DFT results

Task: estimate the HSE06 ΔSCF on r²SCAN geometries result for Be on Ga's site next to S on O's site in β-Ga2O3 in C2/m (charge +3, on the O site with 4 Ga at 1.87 to 2.07 Å and the Ga site with 6 O at 1.94 to 2.07 Å, atom: O with 1 S at 1.59 Å and 1 Ga at 1.92 Å, 1.6 Å from the defect) (remark: such values missed their lab check).
Answer: oxygen 1s core-electron binding energy minus its value at the same site in the defect-free lattice 2.98 eV and O 1s core-level shift with respect to the site-averaged pristine bulk value 2.75 eV

Q: What does r²SCAN ΔSCF give for an O atom (neighbours Ga at 1.87 Å (which has 4 O), Ga at 1.94 Å (3 O), In at 2.21 Å (6 O); 3.27 Å from the defect) at an O vacancy (charge 0; the missing O was bonded to 2 In and 2 Ga; nearest metals Ga at 1.5 Å, Ga at 1.7 Å, In at 2.5 Å, In at 2.7 Å and In at 3.6 Å) in amorphous In-Ga mixed oxide with a molar In-to-Ga ratio of 3:1 (remark: not checked against measurements; a learned potential made the glass)?
A: The O 1s binding energy relative to the average for oxygen in the defect-free film is 0.18 eV.

Task: estimate the HSE06 ΔSCF on r²SCAN+rVV10 geometries result for an O atom (in CHO2; bonded to C, and to 2 La of the surface) of reacted HCOOH (split into CHO2 (on La) and H (on O)) on clean h-La2O3(0001) surface (coverage 0.83 × 10¹⁴ cm⁻²) (remark: not checked against measurements; other products may be lower; a little less sure, as it converged slowly).
Answer: O 1s core-electron binding energy shift (ΔCEBE) relative to O bound to C in an isolated HCOOH molecule -2.58 eV

Task: estimate the PBEsol ΔSCF on HSE06 geometries result for an O atom (bonded to 3 Zr at 2.00 to 2.39 Å; 1.6 Å from the defect's centre; 2.0 Å into the amorphous ZrO2 from the interface) at an O vacancy (charge +1; spin moment 1 μB; 2.8 Å into the amorphous ZrO2 from the interface) in a stack of a-ZrO2 on a-SiO2 (remark: atoms' shifts narrowly missed their lab check; one small model of the interface; the mean of any spin-split line; includes a wider rearrangement of the stack; atoms move off their sites).
Answer: EB − ⟨EB⟩ for O 1s (average taken inside the amorphous ZrO2 without the defect) -0.16 eV